Simulation summary

| crystal | space group | system | method | remark | isotropic ²⁹Si hyperfine coupling a [MHz] | axial ²⁹Si hyperfine coupling b (A∥ = a + 2b) [MHz] |
|---|---|---|---|---|---|---|
| diamond cubic Si | - | Cᵢ, charge -1, spin 1/2, about Cs symmetry, nucleus: Si with 4 Si at 2.33 to 2.36 Å, 5.49 Å from the atom with the most spin, mean of 2 alike | DFT-HSE06 | the isotropic part lacks core polarization | -20.6 | -0.82 |
| beta-Si₃N₄ | - | V_Si, charge -3, spin 1/2, about Cs symmetry, nucleus: Si with 4 N at 1.66 to 1.76 Å, 3.7 Å from the atom with the most spin, mean of 2 alike | DFT-HSE06 | the isotropic part lacks core polarization | 2.15 | -1.17 |
| 4H-SiC | P63mc | Mn on Si's site, 4H polytype, charge -1, spin 2, on the quasi-cubic site of Si, about Cs symmetry, nucleus: Si with 4 C at 1.85 to 1.90 Å, 3.12 Å from the atom with the most spin, mean of 2 alike | PBEsol on HSE06 geometries | the isotropic part lacks core polarization | -9.36 | -0.67 |
| sinoite (Si₂N₂O) | - | Al_Si, charge +1, spin 1, about C1 symmetry, nucleus: Si with 1 O at 1.60 Å and 3 N at 1.70 to 1.77 Å, 1.77 Å from the atom with the most spin | r2SCAN on HSE06 geometries | the isotropic part lacks core polarization | 12.0 | 0.26 |
| quartz (SiO₂) | #154 | V_O, charge +1, spin 1/2, about C1 symmetry, nucleus: Si with 3 O at 1.62 Å, with the most spin | r2SCAN on HSE06 geometries | this charge is never the stable one; the isotropic part lacks core polarization | -1170 | -56.7 |
| zinc blende Si₀.₅Ge₀.₅ | - | Oᵢ–Hᵢ, an ordered alloy, charge 0, spin 1/2, about Cs symmetry, nucleus: Si with 4 Ge at 2.40 Å, 6.0 Å from the atom with the most spin, mean of 2 alike | DD-PBE0 on HSE06 geometries | this charge is never the stable one; the isotropic part lacks core polarization | -13.8 | -2.15 |